DFT results

| Crystal | Space group | System | Method | Remark | Result | lab value |
|---|---|---|---|---|---|---|
| N2WZn | P6_3/mmc, no. 194 | - | the study of doping limits (r²SCAN, against HSE06's band edges) | - | E_CBM − E_pin for n-type doping 1.20 eV; p-type pinning energy relative to the VBM -1.06 eV; max(n-type doping limit below CBM, p-type doping limit above VBM) 1.20 eV | - |
| Ca2GePd2 | Fdd2, no. 43 | - | r2SCAN | - | modulus of elasticity in shear 26 GPa; E-modulus 69 GPa | - |
| Hf2MoPd | P4/mmm, no. 123 | (110) slab, slab: large | r2SCAN | - | DFT-r2SCAN adsorption energy of atomic sulfur -3.52 eV | - |
| FeIr2 | Immm | dilute Pt solute | r2SCAN | - | platinum heat of solution -0.30 eV; ΔH_sol(Pt) at saturation 0.01 eV; change in crystal volume on incorporating a single platinum impurity 3.6 Å³ | - |
| BiIr6O36Sc17 | P1, no. 1 | - | r²SCANh | - | formation energy from the elements -2.95 eV/atom | - |
| Bi2SnZn | I-42d, no. 122 | (102) slab | r2SCAN | - | surface energy 0.44 J/m^2 | - |
| PtSc2Si | Amm2, no. 38 | - | LDA | - | modulus of elasticity in shear 53 GPa; E-modulus 139 GPa | - |
| AsGeY2 | Cmcm, no. 63 | (111) slab | r²SCAN+rVV10 | - | surface energy 1.01 J/m^2 | - |
| O64PSi31 | C2, no. 5 | - | r2SCAN | - | formation energy from the elements -2.95 eV/atom | - |
| BiIn2S4 | Imma, no. 74 | - | r²SCAN+rVV10 | - | mass per unit volume 5.25 g/cm^3; energy relative to the most stable decomposition products 120 meV atom⁻¹; energy of cohesion 3.42 eV/atom; Fermi-level density of states 0.25 per eV per atom | - |
| S6TiZr | Pm, no. 6 | - | HSE06+D3 | - | formation energy from the elements -1.28 eV/atom | - |
| orthorhombic aluminum molybdate | - | - | r2SCAN | - | mass per unit volume 3.42 g/cm^3; energy relative to the most stable decomposition products -28 meV atom⁻¹; energy of cohesion 5.88 eV/atom | - |
| Bi2Ge2O7 | C2/m | - | DD-RSH-CAM with spin-orbit coupling | - | computed excess of the smallest direct bandgap over the fundamental bandgap at the DD-RSH-CAM level 0.00 eV | - |
| Ge2SSe | Pmc2_1, no. 26 | - | HSE06+D3 | - | total magnetic moment per atom 0.00 μ_B/atom | - |
| dhcp La | P63/mmc | no spin | r2SCAN | - | mass per unit volume 6.19 g/cm^3; energy of cohesion 3.93 eV/atom; Fermi-level density of states 1.625 per eV per atom | La (P63/mmc): cohesive energy 4.47 eV per atom (0 K); La (dhcp, P63/mmc): density 6.146 g/cm³ (297 K) |
| HgMnCl4 | P2/m | - | r²SCAN+rVV10 | - | largest local moment 4.46 Bohr magnetons; net magnetization 0.00 T; FM stabilisation energy against the most favourable competing order -2 meV per magnetic atom | - |
| HfZr2N | Cmc21 | (010) surface | r2SCAN | on (010), O next to Zr, H to Hf and Zr | DFT-r2SCAN reaction barrier for H2O dissociation from the adsorbed molecular precursor 0.13 eV; r2SCAN saddle-point energy for H2O dissociation -0.981 eV | - |
| ZnAu2F8 | P21/c | - | r2SCAN | - | bulk modulus 26 GPa | - |
| magnesium thioaluminate (MgAl2S4) | R-3m, no. 166 | - | r²SCAN+rVV10 | - | formation energy from the elements -1.38 eV/atom | - |
| Co6Ge6Mg | P6/mmm, no. 191 | - | r2SCAN | - | total magnetic moment per atom 0.00 μ_B/atom | - |
| hafnium oxysulfide (HfOS) | P2_13, no. 198 | (210) slab | r2SCAN | - | surface energy 1.14 J/m^2 | - |
| Al2O7Si2 | C2/c, no. 15 | point defect Mn_i | r²SCAN, against HSE06's band edges | - | defect donor level below the conduction band edge 1.48 eV; EA − EV 6.66 eV; deepest defect energy level (above the VBM or below the CBM, whichever is closer) 2.89 eV | - |
| IrMn3Zr2 | R-3m, no. 166 | (21-31) slab | r2SCAN | - | surface energy 2.17 J/m^2 | - |
| CsErO8W2 | C2/c, no. 15 | - | HSE06 | 4f levels left out | computed energy band gap 4.93 eV | - |